Computed values

* ordered GaAs0.875P0.125 (F-43m, cubic), p-type conduction: HSE06+SOC Seebeck coefficient at 300 K (doping 1e+18 per cm³) 433 μV/K, Seebeck coefficient at 300 K (doping 1e+19 per cm³) 242 μV/K, Seebeck coefficient at 300 K (doping 1e+20 per cm³) 97 μV/K, Seebeck coefficient at 300 K (doping 1e+21 per cm³) 39 μV/K
* Sn4TeSe2S (P2/m), holes: HSE06+SOC Seebeck coefficient at 300 K (doping 1e+18 per cm³) -43 μV/K, Seebeck coefficient at 300 K (doping 1e+19 per cm³) -33 μV/K, Seebeck coefficient at 300 K (doping 1e+20 per cm³) 43 μV/K, Seebeck coefficient at 300 K (doping 1e+21 per cm³) 41 μV/K
* B8O (Cm, monoclinic), n-type carriers: r2SCAN+SOC Seebeck coefficient at 300 K (doping 1e+18 per cm³) -582 μV/K, Seebeck coefficient at 300 K (doping 1e+19 per cm³) -385 μV/K, Seebeck coefficient at 300 K (doping 1e+20 per cm³) -200 μV/K, Seebeck coefficient at 300 K (doping 1e+21 per cm³) -70 μV/K
* SrAg2MgF6 (P21/c, monoclinic), p-type conduction: HSE06+SOC (remark: The holes are so heavy that they may hop rather than move in bands, which the calculation assumes) Seebeck coefficient at 300 K (doping 1e+18 per cm³) 785 μV/K, Seebeck coefficient at 300 K (doping 1e+19 per cm³) 586 μV/K, Seebeck coefficient at 300 K (doping 1e+20 per cm³) 388 μV/K, Seebeck coefficient at 300 K (doping 1e+21 per cm³) 193 μV/K
* Sr(PF6)F (P-1, triclinic), n-type carriers: HSE06+SOC Seebeck coefficient at 300 K (doping 1e+18 per cm³) -426 μV/K, Seebeck coefficient at 300 K (doping 1e+19 per cm³) -234 μV/K, Seebeck coefficient at 300 K (doping 1e+20 per cm³) -80 μV/K
* RbSH (P21/m, monoclinic), n-type carriers: r2SCAN+SOC Seebeck coefficient at 300 K (doping 1e+18 per cm³) -379 μV/K, Seebeck coefficient at 300 K (doping 1e+19 per cm³) -191 μV/K, Seebeck coefficient at 300 K (doping 1e+20 per cm³) -58 μV/K
* Ta2PdSe2S4 (C2/m, monoclinic), n-type carriers: HSE06+SOC Seebeck coefficient at 300 K (doping 1e+18 per cm³) -22 μV/K, Seebeck coefficient at 300 K (doping 1e+19 per cm³) -22 μV/K, Seebeck coefficient at 300 K (doping 1e+20 per cm³) -29 μV/K, Seebeck coefficient at 300 K (doping 1e+21 per cm³) -21 μV/K
* In3AlN4 (Cm), electrons: r2SCAN+SOC (remark: The undoped crystal's own electrons and holes change the coefficient by 10 μV/K or more up to 10¹⁸ per cm³ at 900 K, and the second set's often at heavier doping and lower temperature too. Those values hang on the gap, and on giving electrons and holes the same relaxation time. r2SCAN usually makes a gap too narrow. HSE06 gives these bands a gap of 1.42 eV) Seebeck coefficient at 300 K (doping 1e+18 per cm³) -215 μV/K, Seebeck coefficient at 300 K (doping 1e+19 per cm³) -74 μV/K, Seebeck coefficient at 300 K (doping 1e+20 per cm³) -23 μV/K
* CaY2S4 (Pnma), electrons: HSE06+SOC Seebeck coefficient at 300 K (doping 1e+18 per cm³) -421 μV/K, Seebeck coefficient at 300 K (doping 1e+19 per cm³) -229 μV/K, Seebeck coefficient at 300 K (doping 1e+20 per cm³) -77 μV/K
* CaBi2B4O10 (P-1, triclinic), n-type carriers: HSE06+SOC Seebeck coefficient at 300 K (doping 1e+18 per cm³) -651 μV/K, Seebeck coefficient at 300 K (doping 1e+19 per cm³) -453 μV/K, Seebeck coefficient at 300 K (doping 1e+20 per cm³) -258 μV/K, Seebeck coefficient at 300 K (doping 1e+21 per cm³) -76 μV/K
* 2H-AgInO2, p-type conduction: r2SCAN+SOC (remark: The undoped crystal's own electrons and holes change the coefficient by 10 μV/K or more up to 10¹⁸ per cm³ at 600 K and up to 10¹⁹ at 900 K, and the second set's often at heavier doping and lower temperature too. Those values, of which some even have their sign reversed, hang on the gap, and on giving electrons and holes the same relaxation time. r2SCAN usually makes a gap too narrow. HSE06 gives these bands a gap of 1.64 eV) Seebeck coefficient at 300 K (doping 1e+18 per cm³) 785 μV/K, Seebeck coefficient at 300 K (doping 1e+19 per cm³) 586 μV/K, Seebeck coefficient at 300 K (doping 1e+20 per cm³) 388 μV/K, Seebeck coefficient at 300 K (doping 1e+21 per cm³) 188 μV/K
* YMgIn (P-62m), holes: r2SCAN+SOC (remark: The undoped crystal's own electrons and holes change the coefficient by 10 μV/K or more up to 10²⁰ per cm³ at 300 K, up to 10²¹ at 600 K and up to 10²¹ at 900 K, and the second set's often at heavier doping and lower temperature too. Those values, of which some even have their sign reversed, hang on the overlap, and on giving electrons and holes the same relaxation time. r2SCAN can close a real gap. HSE06 gives these bands no gap) Seebeck coefficient at 300 K (doping 1e+18 per cm³) -14 μV/K, Seebeck coefficient at 300 K (doping 1e+19 per cm³) -14 μV/K, Seebeck coefficient at 300 K (doping 1e+20 per cm³) -13 μV/K, Seebeck coefficient at 300 K (doping 1e+21 per cm³) 27 μV/K
* MgZn2S3 (Cmc21), holes: HSE06+SOC Seebeck coefficient at 300 K (doping 1e+18 per cm³) 583 μV/K, Seebeck coefficient at 300 K (doping 1e+19 per cm³) 386 μV/K, Seebeck coefficient at 300 K (doping 1e+20 per cm³) 204 μV/K, Seebeck coefficient at 300 K (doping 1e+21 per cm³) 77 μV/K
* rock salt RbCl, p-type conduction: r2SCAN+SOC Seebeck coefficient at 300 K (doping 1e+18 per cm³) 749 μV/K, Seebeck coefficient at 300 K (doping 1e+19 per cm³) 551 μV/K, Seebeck coefficient at 300 K (doping 1e+20 per cm³) 357 μV/K, Seebeck coefficient at 300 K (doping 1e+21 per cm³) 186 μV/K
* tetragonal BaO2, n-type carriers: r2SCAN+SOC Seebeck coefficient at 300 K (doping 1e+18 per cm³) -441 μV/K, Seebeck coefficient at 300 K (doping 1e+19 per cm³) -247 μV/K, Seebeck coefficient at 300 K (doping 1e+20 per cm³) -88 μV/K
* BaBi2O5 (Cmcm, orthorhombic), p-type conduction: r2SCAN+SOC (remark: The undoped crystal's own electrons and holes change the coefficient by 10 μV/K or more up to 10²⁰ per cm³ at 300 K, up to 10²¹ at 600 K and up to 10²¹ at 900 K, and the second set's often at heavier doping and lower temperature too. Those values, of which some even have their sign reversed, hang on the overlap, and on giving electrons and holes the same relaxation time. r2SCAN can close a real gap. HSE06 gives these bands no gap) Seebeck coefficient at 300 K (doping 1e+18 per cm³) -8 μV/K, Seebeck coefficient at 300 K (doping 1e+19 per cm³) 1 μV/K, Seebeck coefficient at 300 K (doping 1e+20 per cm³) 72 μV/K, Seebeck coefficient at 300 K (doping 1e+21 per cm³) 74 μV/K
* cubic Pb2MgWO6, n-type carriers: HSE06+SOC Seebeck coefficient at 300 K (doping 1e+18 per cm³) -581 μV/K, Seebeck coefficient at 300 K (doping 1e+19 per cm³) -385 μV/K, Seebeck coefficient at 300 K (doping 1e+20 per cm³) -204 μV/K, Seebeck coefficient at 300 K (doping 1e+21 per cm³) -81 μV/K
* La2GeWO8 (I-4, tetragonal), n-type carriers: HSE06+SOC Seebeck coefficient at 300 K (doping 1e+18 per cm³) -660 μV/K, Seebeck coefficient at 300 K (doping 1e+19 per cm³) -461 μV/K, Seebeck coefficient at 300 K (doping 1e+20 per cm³) -263 μV/K, Seebeck coefficient at 300 K (doping 1e+21 per cm³) -77 μV/K
* C2H10Li2N2O8S2 (C2/c, monoclinic), p-type conduction: HSE06+SOC (remark: The holes are so heavy that they may hop rather than move in bands, which the calculation assumes) Seebeck coefficient at 300 K (doping 1e+18 per cm³) 820 μV/K, Seebeck coefficient at 300 K (doping 1e+19 per cm³) 622 μV/K, Seebeck coefficient at 300 K (doping 1e+20 per cm³) 424 μV/K, Seebeck coefficient at 300 K (doping 1e+21 per cm³) 230 μV/K
* YRhTe (F-43m), holes: r2SCAN+SOC (remark: The undoped crystal's own electrons and holes change the coefficient by 10 μV/K or more up to 10¹⁹ per cm³ at 900 K, and the second set's often at heavier doping and lower temperature too. Those values hang on the gap, and on giving electrons and holes the same relaxation time. r2SCAN usually makes a gap too narrow. HSE06 gives these bands a gap of 0.79 eV) Seebeck coefficient at 300 K (doping 1e+18 per cm³) 374 μV/K, Seebeck coefficient at 300 K (doping 1e+19 per cm³) 192 μV/K, Seebeck coefficient at 300 K (doping 1e+20 per cm³) 74 μV/K, Seebeck coefficient at 300 K (doping 1e+21 per cm³) 30 μV/K
* Tl2WO4 (P-3m1, trigonal), n-type carriers: r2SCAN+SOC Seebeck coefficient at 300 K (doping 1e+18 per cm³) -665 μV/K, Seebeck coefficient at 300 K (doping 1e+19 per cm³) -467 μV/K, Seebeck coefficient at 300 K (doping 1e+20 per cm³) -270 μV/K, Seebeck coefficient at 300 K (doping 1e+21 per cm³) -84 μV/K
* ZnInGaO4 (R3m), holes: HSE06+SOC Seebeck coefficient at 300 K (doping 1e+18 per cm³) 679 μV/K, Seebeck coefficient at 300 K (doping 1e+19 per cm³) 481 μV/K, Seebeck coefficient at 300 K (doping 1e+20 per cm³) 285 μV/K, Seebeck coefficient at 300 K (doping 1e+21 per cm³) 99 μV/K
* Sc3OsC4 (C2/m, monoclinic), n-type carriers: HSE06+SOC Seebeck coefficient at 300 K (doping 1e+18 per cm³) 12 μV/K, Seebeck coefficient at 300 K (doping 1e+19 per cm³) 12 μV/K, Seebeck coefficient at 300 K (doping 1e+20 per cm³) 12 μV/K, Seebeck coefficient at 300 K (doping 1e+21 per cm³) 13 μV/K
* Ba3Sn2O7 (Cmmm), holes: r2SCAN+SOC Seebeck coefficient at 300 K (doping 1e+18 per cm³) 640 μV/K, Seebeck coefficient at 300 K (doping 1e+19 per cm³) 442 μV/K, Seebeck coefficient at 300 K (doping 1e+20 per cm³) 254 μV/K, Seebeck coefficient at 300 K (doping 1e+21 per cm³) 134 μV/K
* Ca2As (I4/mmm), electrons: HSE06+SOC Seebeck coefficient at 300 K (doping 1e+18 per cm³) -530 μV/K, Seebeck coefficient at 300 K (doping 1e+19 per cm³) -335 μV/K, Seebeck coefficient at 300 K (doping 1e+20 per cm³) -144 μV/K, Seebeck coefficient at 300 K (doping 1e+21 per cm³) -25 μV/K
* SrBiS2F (P4/nmm, tetragonal), n-type carriers: HSE06+SOC Seebeck coefficient at 300 K (doping 1e+18 per cm³) -482 μV/K, Seebeck coefficient at 300 K (doping 1e+19 per cm³) -284 μV/K, Seebeck coefficient at 300 K (doping 1e+20 per cm³) -97 μV/K, Seebeck coefficient at 300 K (doping 1e+21 per cm³) -16 μV/K
* ordered MgSe0.8S0.2 (Immm, orthorhombic), p-type conduction: r2SCAN+SOC Seebeck coefficient at 300 K (doping 1e+18 per cm³) 524 μV/K, Seebeck coefficient at 300 K (doping 1e+19 per cm³) 327 μV/K, Seebeck coefficient at 300 K (doping 1e+20 per cm³) 141 μV/K, Seebeck coefficient at 300 K (doping 1e+21 per cm³) 51 μV/K
* CuScTe2 (C2/m, monoclinic), p-type conduction: r2SCAN+SOC (remark: The undoped crystal's own electrons and holes change the coefficient by 10 μV/K or more up to 10¹⁸ per cm³ at 300 K, up to 10¹⁹ at 600 K and up to 10²⁰ at 900 K, and the second set's often at heavier doping and lower temperature too. Those values hang on the gap, and on giving electrons and holes the same relaxation time. r2SCAN usually makes a gap too narrow. HSE06 gives these bands a gap of 0.48 eV) Seebeck coefficient at 300 K (doping 1e+18 per cm³) 130 μV/K, Seebeck coefficient at 300 K (doping 1e+19 per cm³) 178 μV/K, Seebeck coefficient at 300 K (doping 1e+20 per cm³) 75 μV/K
* Sr3P6O6N8 (P-3, trigonal), n-type carriers: r2SCAN+SOC Seebeck coefficient at 300 K (doping 1e+18 per cm³) -449 μV/K, Seebeck coefficient at 300 K (doping 1e+19 per cm³) -256 μV/K, Seebeck coefficient at 300 K (doping 1e+20 per cm³) -98 μV/K, Seebeck coefficient at 300 K (doping 1e+21 per cm³) -57 μV/K
* Y4Te3S4 (C2/m, monoclinic), n-type carriers: r2SCAN+SOC Seebeck coefficient at 300 K (doping 1e+18 per cm³) -557 μV/K, Seebeck coefficient at 300 K (doping 1e+19 per cm³) -365 μV/K, Seebeck coefficient at 300 K (doping 1e+20 per cm³) -208 μV/K, Seebeck coefficient at 300 K (doping 1e+21 per cm³) -63 μV/K
* BaCu2SnS4 (C2, monoclinic), n-type carriers: r2SCAN+SOC Seebeck coefficient at 300 K (doping 1e+18 per cm³) -358 μV/K, Seebeck coefficient at 300 K (doping 1e+19 per cm³) -173 μV/K, Seebeck coefficient at 300 K (doping 1e+20 per cm³) -51 μV/K, Seebeck coefficient at 300 K (doping 1e+21 per cm³) -27 μV/K
* Rb2SiAs2 (Ibam), electrons: HSE06+SOC Seebeck coefficient at 300 K (doping 1e+18 per cm³) -533 μV/K, Seebeck coefficient at 300 K (doping 1e+19 per cm³) -337 μV/K, Seebeck coefficient at 300 K (doping 1e+20 per cm³) -158 μV/K, Seebeck coefficient at 300 K (doping 1e+21 per cm³) -74 μV/K